Computed values

[HSE06] zinc-blende GaP in F-43m, Cu on Ga's site: minimum Cu–P interatomic distance in charge state 0 = 2.28 Å, off-center displacement of Cu (charge state 0) = 0.04 Å, minimum Cu–P interatomic distance in charge state -1 = 2.28 Å, off-center displacement of Cu (charge state -1) = 0.02 Å, minimum Cu–P interatomic distance in charge state -2 = 2.26 Å, off-center displacement of Cu (charge state -2) = 0.01 Å